Simulation summary

Crystal	Space group	Functional	Result
Ac2Cu	R-3m	PBE	D_calc 7.98 g/cm^3; formation energy with respect to competing phases 34 meV/atom; atomisation energy per atom 3.70 eV atom⁻¹; D(E_F) 1.28 per eV per atom
In2IrLa6	P-62m	r2SCAN	D_calc 7.32 g/cm^3; atomisation energy per atom 4.47 eV atom⁻¹